LAK on r2SCAN geometries run on a-InGaZnO4 at a low density of 4.75 g/cm³, Zn atom (neighbours O at 1.84, 1.90 and 1.93 Å; H at 1.74 Å; nearest metal Ga at 2.91 Å; 1.74 Å from the defect) at interstitial H (charge 0; as H on metal; nearest metals Zn at 1.7 Å, In at 2.6 Å, In at 2.8 Å, In at 3.0 Å and Ga at 3.2 Å) (remark: a learned potential made the glass; the structure isn't a minimum in HSE06; the isotropic part lacks core polarization; this form is never the stable one in HSE06) finished: isotropic part of the ⁶⁷Zn hyperfine interaction = -65.0 MHz, principal value of A(⁶⁷Zn) with the smallest magnitude = -38.2 MHz, principal value of A(⁶⁷Zn) with the second-largest magnitude = -73.8 MHz, ⁶⁷Zn HFC tensor principal value of greatest magnitude = -83.0 MHz